Calculated properties

When the Co interstitial in 4H-SiC (4H phase, net charge +1, total spin 1, nearly C_3v-symmetric defect) is calculated with HSE, the total spin population on the C atoms is 0.19 electrons, the total spin population on the Co atoms is 1.69 electrons and the total spin population on the Si atoms is 0.12 electrons.